Computed values

With HSE06 on r2SCAN geometries, we obtain for a Zn atom (bonded to 5 O; 4.00 Å from the defect) at interstitial H (charge -1; as H on metal; nearest metals In at 2.0 Å, In at 2.0 Å, Zn at 2.4 Å, Zn at 2.9 Å and In at 3.1 Å) in InGaZnO4 (amorphous, low density, 5.53 g/cm³) (remark: such values missed their lab check; a learned potential made the glass; usually not the lowest form at this charge) a ⁶⁷Zn NQCC (C_Q) of -17.0 MHz.